Simulation summary

With optB86b-vdW, we obtain for Ge3Se4 (P2_1/c) a magnetic moment per atom of 0.00 μB/atom.
With DFT-r2SCAN, we obtain for Nb2Ta4C5 (C2/m) a magnetic moment per atom of 0.00 μB/atom.
Calculations on CdBa2As2 (Cmc2_1) with HSE06+D3 yield a magnetic moment per atom of 0.00 μB/atom.
Calculations on fluorite CdF2 with DFT-r2SCAN yield a magnetic moment per atom of 0.00 μB/atom.
Calculations on Cs2Se3 (Cmc21) with r2SCAN+rVV10 yield a magnetic moment per atom of 0.00 μB/atom.
Calculations on LiSrN (P42/mmc) with DFT-r2SCAN yield a magnetic moment per atom of 0.00 μB/atom.
With DFT-r2SCAN, we obtain for CuNiSe2 (P-1) a magnetic moment per atom of 0.00 μB/atom.
With DFT-r2SCAN, we obtain for YLi5O4 (P2/m) a magnetic moment per atom of 0.00 μB/atom.
Calculations on Ga8Pd3Ca3 (Immm) with DFT-r2SCAN yield a magnetic moment per atom of 0.00 μB/atom.
With r2SCAN+rVV10, we obtain for CsLiLa2S4 (Cmcm) a magnetic moment per atom of 0.00 μB/atom.
With r2SCAN+rVV10, we obtain for Sc4GeSe3 (I4/mmm) a magnetic moment per atom of 0.00 μB/atom.
Calculations on Tl-1201 (TlSr2CuO5) (P4/mmm) with DFT-r2SCAN yield a magnetic moment per atom of 0.01 μB/atom.